Ti5WMn4 (P4/mmm, tetragonal), at a pressure of 4 GPa | MACE-MPA-0 (machine-learned potential) | elastic stiffness constant C44: 44.16 GPa | polycrystalline Poisson's ratio ν (Hill average): 0.371 | polycrystalline longitudinal sound velocity: 5.735 km s⁻¹ | isotropic aggregate V_S: 2.600 km s⁻¹ | θ_D from elastic constants: 366.5 K
ordered In0.25Ga0.375Al0.375Sb (P3m1, trigonal) | PET-OMat-S (machine-learned potential) | elastic stiffness constant C44: 19.96 GPa | polycrystalline Poisson's ratio ν (Hill average): 0.269 | empirical-model Hv: 3.518 GPa | polycrystalline longitudinal sound velocity: 3.884 km s⁻¹ | isotropic aggregate V_S: 2.183 km s⁻¹ | θ_D from elastic constants: 228.5 K